Calculated properties

SiHCl$_3$ adsorbed on tetragonal MoSi$_2$(110) with mixed Mo/Si termination; rev-vdW-DF2; shortest Cl–Mo bond length between adsorbate and surface: 2.58 Å; shortest Si–Mo bond length between adsorbate and surface: 2.46 Å; shortest H–Mo bond length between adsorbate and surface: 1.79 Å; d$_{max}$(Cl-Si) within the adsorbate: 2.40 Å; d(Si–H) in the adsorbate: 1.83 Å
SiMe3Cl adsorbed on Mo(110), with half a layer of O in threefold hollows (2×1), coverage 0.89 per nm², intact; r2SCAN+rVV10 (remark: at best metastable, as a reacted form is lower in r2SCAN+rVV10); shortest bond from adsorbate Cl to surface Mo: 2.81 Å; largest Si-Cl bond length change, adsorbed minus free molecule: 0.068 Å; largest Si-C bond length change, adsorbed minus free molecule: -0.011 Å